DFT results

When the reaction triazole → C2H2N3* + H* (by N-H scission; triazole = 1,2,4-triazole) on a-Al₂O₃ (7.2 OH/nm²) (slab cell with a surface area of 1.11 nm²) is calculated with r2SCAN+rVV10 (remark: this method missed its lab check on barriers; includes a surface proton's move; one patch of a glass that a learned potential made; other bonds change too; the slab has a lower form), the reaction barrier from the adsorbed state is 0.84 eV.
When the reaction AsH3(g) + H* → AsH2* + H2(g) (exchange with a surface group; the two bonds swap partners) at a surface Si atom at a step's edge on H-covered Si(001)-2×1 with unrebonded SB steps (lateral cell area of 4.73 nm²) is calculated with transition-state theory on ωB97M-V//r2SCAN+rVV10 with a CCSD(T) cluster correction (remark: not checked against measurements), the log10 of the gas-surface reaction rate in s⁻¹ per free site at a reactant gas pressure of 1 Torr and 400 °C is -13.1, the log10 of the gas-surface reaction rate in s⁻¹ per free site at a reactant gas pressure of 1 Torr and 600 °C is -9.4, the log10 of the gas-surface reaction rate in s⁻¹ per free site at a reactant gas pressure of 1 Torr and 800 °C is -7.0, the log10 of the gas-surface reaction rate in s⁻¹ per free site at a reactant gas pressure of 1 Torr and 1000 °C is -5.3, the common logarithm of the rate constant in s⁻¹ for the adsorbed reactant to cross the barrier at 400 °C is -5.4 and the common logarithm of the rate constant in s⁻¹ for the adsorbed reactant to cross the barrier at 600 °C is -1.5.
When perovskite PbSnO3 (stress-free, space group R3c, pseudocubic axes a ≤ b ≤ c) is calculated with PBEsol (remark: not checked against measurements; the cell is polar, so this may be a frozen ferroelectric's response), the polarization P from ionic displacements and formal charges is 30.8 μC/cm².
We ran HSE06 ΔSCF on r2SCAN+rVV10 geometries on a W atom (bonded to 6 F, and to O of the surface) of intact adsorbed WF6 on bare a-InGaZnO₄ surface (areal coverage of 0.86 per square nanometer) (remark: its lab check passed, but had no case like this; one small patch, and a learned potential made the glass; partly dissociated, with a bond stretched by over 18%; its calibration, in a metal, may not carry over; a bond of the surface opens; less sure, as electrons probably drifted into a level that the hole pulls down; functionals disagree widely; less sure for a transition metal in a compound) and found that its W 4f7/2 core ionization energy (relative to the vacuum level of the surface with no adsorbate, calibrated using one experimental peak) is 44.24 eV.
When the gas-phase dissociative electron attachment e⁻ + SnH2Cl → SnHCl + H⁻ is calculated with B2GP-PLYP-D3(BJ)//ωB97X-D3(BJ) (remark: not checked against measurements), the thermochemical reaction threshold ΔE(0 K) is 0.96 eV.
When the aqueous conversion of [Zr(C2H5O2)(OH)3(H2O)] (distorted octahedral, singlet, ligand bound by 1 alcohol O and 1 alcohol OH, protonated at coordinated alcohol O) to [Zr(C2H6O2)(OH)4(H2O)] (octahedral, singlet, ligand bound by 1 alcohol OH, protonated at alcohol O and coordinated alcohol O) (balanced by liquid water; ligand, in any protonation state: ethylene glycol) is calculated with LC-ωPBE-D3(BJ)/SMD//B3LYP-D4 with no outer waters (remark: not checked against measurements), the ΔG°(25 °C) is 18.1 kJ mol⁻¹.
When near-interfacial V_O defect containing 2 added F atoms, a-HfO₂ on a-InGa₃Zn₂O₈ (1.0 angstroms inside the HfO₂ (amorphous) from interface 1) is calculated with r2SCAN (remark: one site in one model; shallow levels aren't counted), the stable charge state at the a-InGa₃Zn₂O₈ VBM is 2 e and the equilibrium charge state at E_F = E_C in a-InGa₃Zn₂O₈ is 0.00 e.
We ran DD-PBE0 on interstitial O in amorphous In-Ga-Zn-O with an In:Ga:Zn atomic ratio of 2:1:1 (at a site where it rests at charge 0 as a peroxide ion, with O bonded to In at 2.19 Å, In at 2.19 Å, and O bonded to Zn at 1.94 Å, Zn at 2.04 Å) (remark: a learned potential made the glass; not checked against measurements, and a related check on crystals missed; a single hole may be bound too weakly; one site in one model) and found that its (−1/0) CTL below the CBM is 0.69 eV, its (−2/−1) CTL below the CBM is 1.87 eV, its (−1/0) CTL above the VBM is 2.51 eV and its (−2/−1) CTL above the VBM is 1.33 eV.
When randomly distributed substitutional Cl on Ru sites in cubic AlRu (Pm3̄m) (Ru-site fraction 6%, overall site fraction 2.8/100) is calculated with r2SCAN on PBEsol geometries, the Fermi-level DOS per atom is 0.68 states/(eV atom).
We ran r2SCAN-D4/SMD//B3LYP-D4 on SiF₃–CH₃ + OH⁻(aq) (Si–C cleavage, low-k SiCOH cluster model) (microsolvated by 3 extra waters, 1 mol/L etchant, associative route) (remark: this method missed its lab check) and found that its Gibbs free energy of activation ΔG‡ at 25 °C for the greatest climb from the reactants or any previously reached minimum is 125.2 kJ mol⁻¹ and its lg(k/s⁻¹) per bond from Eyring theory at 25 °C and c(etchant) = 1 mol/L is -9.1.
We ran transition-state theory on optB88-vdW//r2SCAN+rVV10 on the reaction C6H11O* + H2O → C6H12O + OH* at a full inhibitor layer of 3-hexyne (bound by hexyne + H* → C6H11*; 2.8 per nm²) on model native oxide of Cu: Cu₂O(100), bridging OH coverage 5.6 per nm² (supercell area 1.43 nm², p_gas = 10 Pa) (remark: r2SCAN+rVV10 missed its lab check on layers' densities and losses; the reference surface relaxed to a lower form) and found that its log10 k_r (reverse reaction, k_r in s⁻¹) at 250 °C is 11.2 and its log10 of the reactive sticking probability at 250 °C is -8.4.
When a Si atom (bonded to 3 N at 1.73 to 1.76 Å and 1 Si at 2.62 Å; 1.6 Å from the defect's centre; 4.0 Å into the amorphous Si3N4 from the interface at the metal face (0001) of Al0.25Ga0.75N) at an N vacancy (charge +1; 3.4 Å into the amorphous Si3N4 from the interface at the metal face (0001) of Al0.25Ga0.75N) in a stack of Si3N4 on the polar faces of Al0.25Ga0.75N is calculated with r2SCAN ΔSCF on HSE06 geometries (remark: atoms' shifts narrowly missed their lab check; one small model of the interface; the frozen core made Si's shifts 12% too large in test molecules), the XPS binding-energy shift of Si 2p from the same atom's defect-free value is 0.11 eV.
When the etch step (*O)3Si(OH) + HF(g) → (*O)3SiF + H2O(g) (HF replacing OH, with a neighbouring group of the surface as the proton's relay) on a-SiO₂ with 4.1 OH/nm² (Si site with initial Si–O bond lengths of 1.60, 1.63, 1.64 and 1.64 Å, cell area 1.45 nm²) is calculated with r2SCAN+rVV10 (remark: this method missed its lab check on barriers; one patch of a glass that a learned potential made; one site of one small amorphous model; the surface is metastable, as it has a lower form), the energy barrier from the adsorbed state is 1.46 eV, the energy of the transition state relative to the isolated reactants is 0.81 eV and the barrier for the reverse step, starting from the adsorbed products is 1.45 eV.
When an O atom (bonded to 4 Hf at 2.12 to 2.43 Å; 3.1 Å into the amorphous HfO2 from the interface) in a stack of amorphous HfO₂ on single-layer MoS₂ is calculated with PBEsol ΔSCF on HSE06+D3(BJ) geometries (remark: atoms' shifts narrowly missed their lab check; one small model of the interface), the O 1s binding energy shift relative to the average inside the amorphous HfO₂ is 0.02 eV, the initial-state contribution to the O 1s core-level shift relative to the mean line inside the amorphous HfO₂ is 0.03 eV and the O 1s binding-energy shift due to final-state effects (reference: average line inside the amorphous HfO₂ film) is -0.01 eV.
When diffusion of the Cu self-interstitial along the (211) twin boundary in θ-CuAl2 is calculated with r2SCAN (remark: not checked against measurements), the ΔE_seg (reference: same defect in bulk CuAl₂, negative = segregation favored) is -0.82 eV.
We ran transition-state theory on r2SCAN+rVV10 on the reaction H* + H* → H2(g) (recombinative desorption; both atoms leave one Ge atom) with both atoms from the first of two neighbouring top atoms that aren't dimerised (GeH-H and GeH-H) on H-covered Ge(001)-2×1, strained by −1.5% in its plane (2.48 nm² cell) (remark: this method missed its lab check on barriers) and found that its base-10 logarithm of the barrier-crossing rate constant in s⁻¹ at 300 °C is -0.3, its base-10 logarithm of the barrier-crossing rate constant in s⁻¹ at 400 °C is 1.8 and its base-10 logarithm of the barrier-crossing rate constant in s⁻¹ at 500 °C is 3.3.
When a Si dangling bond (backed by three O) near the interface of SiO2 on Si(001) (model 2) (2.6 Å into the amorphous SiO2 from interface 1, total charge 0, reaction: Si-H + NH3 → Si-NH2 + H2) is calculated with HISS (remark: one path at one site in one model; an end point may not be fully relaxed; not checked against measurements), the ΔE_IS relative to a lone neutral passivated DB and NH₃ gas is -0.01 eV and the E_FS relative to isolated neutral passivated site + NH₃(g) is -0.23 eV.
When an adlayer of iPr-amd on Co/Si-terminated CoSi(100) (1.56 nm² cell, iPr-amd: N,N'-diisopropylacetamidinate) is calculated with rev-vdW-DF2 (remark: not checked against measurements; a forced packing, past saturation), the mean formation energy per adsorbate at 2.6 per nm², referenced to CH₄(g), NH₃(g) and H₂(g) is 6.21 eV.
We ran one-shot HSE06 on r2SCAN+rVV10 orbitals and geometries on an unsupported 6-cation-layer slab model of the rutile (P42/mnm) GeO₂ (101) surface (2×1 in-plane cell, uptake of 2 H₂O per face per 46 Å²) (remark: the same calculation in r2SCAN+rVV10 missed its lab check) and found that its surface energy per unit area (mean of both faces, relative to the crystal and free H2O at 0 K) is 0.58 J m⁻² and its total-energy change on adsorption per H₂O added to the pristine slab (negative if stabilizing) is -1.477 eV.
We ran r2SCAN on Ta diffusing by the vacancy mechanism in tetragonal MoSi₂ (I4/mmm) (substituting for Mo, as a complex with a vacant Mo site) (remark: a structure wasn't relaxed in its final electronic state) and found that its tantalum Bader net charge in the minimum-energy state is 0.81 e, its local magnetic moment on Ta in the most stable configuration is 0.0 Bohr magnetons, its relaxation volume in the lowest-energy state is 0.1 Å3, its shortest Ta–Si interatomic distance in the most stable configuration is 2.61 Å and its shortest Ta–Mo interatomic distance in the most stable configuration is 3.21 Å.
We ran RPBE//rev-vdW-DF2 on CH₂NH* → CHNH* + H* on the Si-terminated NbSi₂(101̄2) surface (remark: not checked against measurements) and found that its reaction energy with each species adsorbed separately is 0.03 eV.
We ran harmonic transition-state theory on rev-vdW-DF2 on the reaction HCOOH* → COOH* + H* on Cu(111) (remark: this method missed its lab check on barriers) and found that its log10(k_f/s⁻¹) at 200 °C is 1.6, its log10(k_f/s⁻¹) at 300 °C is 3.5, its log10(k_f/s⁻¹) at 400 °C is 4.8, its log10 k_b (s⁻¹ per site, unit coverages) at 300 °C is 6.7 and its log10 of the fraction of gas-phase collisions with the surface that lead to reaction at 300 °C is -9.0.
When TiO₂ in the rutile structure with Ti partially replaced by Ga and Ta (3 and 3, respectively, in 8 formula units) (one special quasirandom structure, stress-free, Imm2 symmetry, parent rutile axes with a ≤ b) is calculated with PBEsol on r2SCAN+rVV10 geometries (remark: not checked against measurements), the mean Ga Born charge Z* parallel to a is 3.68 e, the mean Born effective charge Z*_bb of Ga is 3.68 e, the ⟨Z*_cc⟩ of Ga is 4.17 e, the mean Ti Born charge Z* parallel to a is 5.68 e, the mean Born effective charge Z*_bb of Ti is 5.68 e and the ⟨Z*_cc⟩ of Ti is 5.96 e.
We ran scalar-relativistic PBE0 on an isolated pair of neutral Zn and Pd atoms (lowest electronic state found, relative to the separate atoms) (remark: not checked against measurements) and found that its interaction potential at an internuclear distance of 1.3 Å is 37.16 eV, its interaction potential at an internuclear distance of 1.4 Å is 22.87 eV, its interaction potential at an internuclear distance of 1.5 Å is 13.76 eV, its interaction potential at an internuclear distance of 1.6 Å is 7.960 eV, its interaction potential at an internuclear distance of 1.8 Å is 1.961 eV and its interaction potential at an internuclear distance of 2 Å is -0.318 eV.